DFT results

Compound; Case; Method; Remark; Result
a 3-atom W cluster on α-cristobalite SiO2(101) with 4.9 Si-H per nm²; lowest form found, unreacted with the surface; r²SCAN+rVV10; "this method missed its lab check; rests on an intact structure that is metastable against reacting with the surface"; "−E_form per atom of the adsorbed cluster, relative to isolated adatoms (positive = stable) 2.62 eV; ΔE for detaching one adatom to infinite separation on the surface 4.06 eV; E_f/atom, referenced to the bulk metal 5.31 eV; cohesive energy per atom of the adsorbed cluster, including its bonding to the surface, vs. free atoms (positive = bound) 3.04 eV"
Re4 cluster adsorbed on clean AlN(10-10); most favorable adsorption geometry found, cluster unreacted with the surface; rev-vdW-DF2; the same calculation in r2SCAN+rVV10 missed its lab check; "−E_form per atom of the adsorbed cluster, relative to isolated adatoms (positive = stable) 2.42 eV; ΔE for detaching one adatom to infinite separation on the surface 3.51 eV; E_f/atom, referenced to the bulk metal 2.77 eV; cohesive energy per atom of the adsorbed cluster, including its bonding to the surface, vs. free atoms (positive = bound) 5.32 eV; fragmentation energy, N → 2 + 2 atoms, both fragments adsorbed 2.56 eV"